DFT results

At the r2SCAN level, Pr3Al4AmO12 (C2) shows an E_form of -3.49 eV/atom.

According to r2SCAN+U, rhombohedral In3MnO6 (R-3) has an elastic constant C15 of 13.4 GPa.